{"compound": "CoSi2", "space_group": "Fm-3m, No. 225", "system": "cubic fluorite phase, [211] tensile loading, zero lateral and shear stresses", "method": "r2SCAN meta-GGA", "length of the most stretched Si–Si bond at 0% tensile strain [Å]": 2.656, "length of the most stretched Si–Si bond at 1% tensile strain [Å]": 2.685, "length of the most stretched Si–Si bond at 2.5% tensile strain [Å]": 2.733, "length of the most stretched Si–Si bond at 5% tensile strain [Å]": 2.829, "length of the most stretched Si–Si bond at 7.5% tensile strain [Å]": 2.944}
{"compound": "amorphous In-Ga-Zn oxide (In:Ga:Zn = 2:1:3)", "system": "O atom (neighbours Ga at 1.90 Å (which has 4 O), Zn at 2.04 Å (4 O), Zn at 2.19 Å (4 O), In at 2.21 Å (5 O); 2.19 Å from the defect) at an O vacancy (charge 0; the missing O was bonded to 3 In and 1 Zn; nearest metals In at 2.2 Å, In at 2.3 Å, Zn at 2.4 Å, Zn at 3.2 Å and Zn at 3.2 Å)", "method": "r²SCAN with a full core hole", "remark": "such values missed their lab check; a learned potential made the glass; it may ionize in a larger cell; includes a lasting rearrangement of the glass", "O K-edge NEXAFS onset shift referenced to the same atom without the defect [eV]": 0.05, "O K-edge absorption centroid shift relative to the same atom without the defect [eV]": -0.31}
{"compound": "H interstitial in 4:1:1 (In:Sn:Zn) amorphous In-Sn-Zn oxide", "system": "150-atom cell, configuration 1", "method": "DD-PBE0 + transition-state theory with r²SCAN prefactors", "remark": "a learned potential made the glass; the activation energy is too high, to judge by measurements on In-Ga-Zn oxides", "log10 of the defect diffusivity in cm²/s, charge +1, 100 °C": -16.1, "log10 of the defect diffusivity in cm²/s, charge +1, 200 °C": -13.0, "log10 of the defect diffusivity in cm²/s, charge +1, 300 °C": -10.9, "log10 of the defect diffusivity in cm²/s, charge +1, 400 °C": -9.5}
{"compound": "non-crystalline In-Ga oxide of metal composition In:Ga = 1:5", "system": "In atom (bonded to 6 O; to 5 O without the defect; 3.19 Å from the defect) at interstitial H (charge -1; as a hydroxyl; nearest metals Ga at 2.4 Å, Ga at 2.7 Å, In at 2.7 Å, Ga at 2.8 Å and In at 3.2 Å)", "method": "HSE06 on r²SCAN geometries", "remark": "such values missed their lab check, which had only other elements; a learned potential made the glass; it may ionize in a larger cell; metals trap two of the electrons, and in HSE06 such forms are almost never as stable as charge +1", "¹¹⁵In quadrupolar coupling constant C_Q [MHz]": 272}